The point defect In(Sn) in SnSi5Ge6 (P3m1, trigonal) (substituted fraction x = 1/4) was studied in r2SCAN, where its length of lattice vector a equals 3.960 Å, its lattice constant c equals 19.83 Å, its doped-site bond distance d_avg, averaged over the 4 nearest neighbours equals 2.557 Å and its relative change in mean atomic volume equals -0.352 %.